DFT results

## orthorhombic RaSr₂PdO₅ (radium strontium palladium oxide) (Immm, No. 71), +1.6% [010] uniaxial strain
r2SCAN results
density of states within about 0.2 eV of the Fermi level: 0.221 states/eV per atom
energy relative to the unstrained cell: 2.011 meV/atom
uniaxial stress, positive in tension: 2.694 GPa

## Cu3Ti-type Cu₃Sn
TPSS results
density of states within about 0.2 eV of the Fermi level: 0.267 states/eV per atom

## trigonal Hf₃TiBi₂As₂ (hafnium titanium bismuth arsenide) (P3m1, No. 156)
r2SCAN results
density of states within about 0.2 eV of the Fermi level: 0.283 states/eV per atom
shear modulus (Hill average): 59.12 GPa
Young's modulus (Hill average): 150.4 GPa
elastic constant C11: 159.9 GPa
elastic constant C12: 76.11 GPa
elastic constant C13: 85.85 GPa

## monoclinic La-Pt-Au compound LaPtAu₂ (C2/c, No. 15), under 3 GPa pressure
PBEsol results
density of states within about 0.2 eV of the Fermi level: 0.442 states/eV per atom

## cubic Sc-Pd-Cd compound ScPd₂Cd (Fm3̄m, No. 225)
WC results
density of states within about 0.2 eV of the Fermi level: 0.578 states/eV per atom
mean Fermi velocity: 6.288 10⁵ m/s

## tetragonal Sr-Ni-Sn compound SrNiSn₃ (I4mm, No. 107)
PBEsol results
density of states within about 0.2 eV of the Fermi level: 0.346 states/eV per atom

## orthorhombic Ti₂NbVSi₄ (titanium niobium vanadium silicide) (Pmmm, No. 47)
PBEsol+SOC results
density of states within about 0.2 eV of the Fermi level: 0.564 states/eV per atom

## tetragonal Ca₂SnPbAsP (P4mm, No. 99), +3% (001) biaxial strain
LDA results
density of states within about 0.2 eV of the Fermi level: 0.266 states/eV per atom